DFT results

At the RPBE on rescaled r2SCAN geometries level, an isolated [2-1-10] wire in vacuum, 0.85 nm in diameter, of tungsten monocarbide (WC) (P-6m2, no. 187) (W$_{8}$C$_{8}$ per period, 16 atoms in total) (remark: functionals differ widely on its moments; its moments gain little, and may vanish with more k-points) shows a largest atomic magnetic moment of 0.15 μB, a lowest atomic magnetic moment (negative if opposed to the largest) of -0.02 μB and a net sum of the atomic magnetic moments (per 16-atom cell) of 0.24 μB.
According to PBEsol ΔSCF on HSE06 geometries, a P atom (bonded to 4 Ga at 2.36 to 2.37 Å; 6.8 Å into the GaP from the interface) in a stack of pseudomorphic GaP on Si(001) (remark: atoms' shifts narrowly missed their lab check; one small model of the interface) has a core-level P 2p binding-energy shift (relative to the mean line inside the GaP) of 0.00 eV, an initial-state part of the P 2p shift (relative to the mean line inside the GaP) of 0.00 eV and a final-state (screening) part of the P 2p shift (relative to the mean line inside the GaP) of 0.00 eV.
At the rev-vdW-DF2//r2SCAN+rVV10 level, TiBr4 adsorbed on a-SiO$_{2}$ with a surface OH coverage of 4.1 per nm² (surface cell area 1.45 nm²) (remark: not checked against measurements; one patch of a glass that a learned potential made; the reference surface relaxed to a lower form; the slab has a lower form) shows a molecular adsorption energy (negative if bound) of -0.59 eV.
At the r2SCAN-D4//ωB97X-D3(BJ) level, the gas-phase dissociative ionization e⁻ + TiF4(NHMe2) → TiF4⁺ + HNMe2 + 2 e⁻ (remark: not checked against measurements) shows a thermochemical threshold energy at 0 K of 15.28 eV.